Calculated properties

intermetallic ScHf₄Rh₅(110) slab in P4/mmm, #123, d_slab = 6.9 Å; r2SCAN+SOC (remark: doubtful: it includes the strain energy of another functional's geometry); specific surface energy 1.6 J/m2